First-principles data

formula & symmetry & system & functional & remark & result \\
\hline
BaPd2Ag4 & No. 139 & - & DFT-r2SCAN & - & calculated density 9.266 g cm⁻³; mean NN distance 2.816 angstrom; lattice parameter a 7.105 angstrom; c-axis lattice parameter 5.550 angstrom; average Ba-site bond length (4 nearest neighbors) 3.062 angstrom \\
SiC2As4 & No. 224 & - & DFT-PBEsol & - & density of states within about 0.4 eV of the Fermi energy 0.764 states/eV per atom \\
Rh7Ga & No. 225 & uniaxial [001] strain of +1.6% & DFT-r2SCAN & - & V/N 13.8 A^3/atom \\
Heusler MnFe2Si & - & +0.8% (110) biaxial strain & PET-OMat-S (machine-learned potential) & without LO-TO splitting & highest Γ-point phonon frequency 343 1/cm \\
Mo3Ag & No. 65 & - & DFT-r2SCAN & - & polycrystalline transverse sound velocity 2.469 km s⁻¹; Debye temperature (elastic) 328.3 K \\
Pt4AgTiCu4 & Pmmm & at 5 GPa & r2SCAN+rVV10 & - & density of states within about 0.2 eV of the Fermi energy 0.472 states/eV per atom \\
Ba5P4 & Cmce & +3% biaxial strain in the (001) plane & CHGNet 0.3.0+D3(BJ) (machine-learned potential) & - & E_strained − E_unstrained 5.937 meV atom⁻¹; average in-plane normal stress (+ tensile, − compressive) 1.018 GPa \\
CaZnAsI & No. 166 & - & DFT (LDA) & - & hole eff. mass (directional harmonic avg.) 0.266 m₀ \\